According to r2SCAN, Ti₃Tc₂Sn [No. 164] has a formation energy of -0.5 eV per atom.
At the r2SCAN level, Sr₃Cd₂Sb₄ [No. 12] shows a formation energy of -0.9 eV per atom.
At the r2SCAN level, NiPdSn2 [P-3m1] shows a formation energy of -0.3 eV per atom.
According to r2SCAN, Ta2WRu [Fm-3m] has a formation energy of -0.3 eV per atom.
At the rev-vdW-DF2 level, AlGeSe₃ [No. 162] shows a formation energy of -0.5 eV per atom.
According to r2SCAN, YPd₁₅Sn₄ [No. 123] has a formation energy of -0.6 eV per atom.
At the r2SCAN level, Mn₂FeTaO₆ [No. 7] shows a formation energy of -2.3 eV per atom.
According to HSE06, SrLa₂Te₄ [No. 122] has a formation energy of -1.9 eV per atom.